Computed values

BaMg2P2 (space group #70)
functional: HSE06 hybrid DFT
calculated band gap: 1.58 eV

CrSn3(PO4)6 (space group #146)
functional: r2SCAN meta-GGA
volume: 13.3 Å³ per atom

Pt6InBi (space group #123)
functional: HSE06 hybrid DFT
calculated band gap with spin-orbit coupling: 0.00 eV

Ca2Pd5Ga2Al (space group #127)
functional: r2SCAN meta-GGA
reflectance (450 nm): 50 %
reflectance (550 nm): 61 %
reflectance (633 nm): 64 %
reflectance (650 nm): 66 %

Rh4CuAl3 (space group #166)
functional: r2SCAN meta-GGA
states at the Fermi level per eV per atom of its element (Rh 4d): 0.47
states at the Fermi level per eV per atom of its element (Cu 3d): 0.31
states at the Fermi level per eV per atom of its element (Al 3p): 0.11

SrInP (space group Pnma)
functional: r²SCAN+rVV10
states at the Fermi level: 0.079 per eV per atom

Y3Te2S (space group #164)
functional: r²SCAN+rVV10
electrons per atom (filled shells, Y 4d): 2.2
electrons per atom (filled shells, Te 5s): 1.6
band centre from the Fermi level (filled shells, Te 5s): -12.87 eV
electrons per atom (filled shells, Te 5p): 4.5
band centre from the Fermi level (filled shells, Te 5p): -4.51 eV
electrons per atom (filled shells, S 3p): 4.6

Y2RhSnSi (space group #12)
functional: r2SCAN meta-GGA
shear modulus: 56.0 GPa
Young's modulus: 140 GPa
Poisson ratio: 0.25
density: 6.52 g/cm³
hydrostatic bulk modulus: 93.8 GPa
universal anisotropy index: 0.13